- CeFe2Si2 in No. 139: WC theoretical energy band gap 0.00 eV
- NiP2 in No. 14: PET-OMAD-S (machine-learned potential) (remark: without LO-TO splitting) highest optical phonon frequency at Γ 485 cm⁻¹
- YAlO3 in R-3c: DFT-PBEsol (remark: without LO-TO splitting) highest optical phonon frequency at Γ 763 cm⁻¹
- Hf2GaN in No. 160: DFT-r2SCAN mean atomic volume 15.4 Å³/atom
- CdGa in P-6m2: DFT-r2SCAN ρ 7.287 g/cm³, avg. NN distance rNN 2.914 Å, lattice parameter a 2.914 Å, lattice constant c 5.644 Å, average of the 12 shortest interatomic distances from the Cd site 3.100 Å
- In4B2As3Sb3 in No. 156, fixed Ga4B2As3Sb3 cell: DFT-r2SCAN avg. NN distance rNN 2.348 Å, average of the 4 shortest interatomic distances from the In site 2.568 Å
- Mg2GeO4 in Imma: DFT-PBEsol transverse acoustic velocity vT in polycrystalline form 4.259 km s⁻¹, Debye temperature from elastic wave velocities 648.0 K [experimental value: Mg2GeO4 (olivine structure, Pnma): transverse speed of sound 4.4 km/s (polycrystal, bulk density 4.028 g/cm3)]
- TiW4 in P-1: PET-OMAD-S (machine-learned potential) mean atomic volume 15.6 Å³/atom
- Sc2O3 in No. 12: DFT-PBEsol theoretical energy band gap 3.81 eV [experimental value: Sc2O3 (bixbyite, Ia-3): band gap 6.3 eV]
- IBr3 in No. 2: r²SCAN+D3(BJ) (remark: without LO-TO splitting) highest optical phonon frequency at Γ 226 cm⁻¹
- Cd2MnS3 in No. 186: SOGGA (remark: not the ground state) mean atomic volume 23.3 Å³/atom
- AuIn in No. 141: WC D(E) averaged from about 0.2 eV below to about 0.2 eV above EF 0.394 states/eV per atom, Fermi-surface average of vF 10.14 10⁵ m/s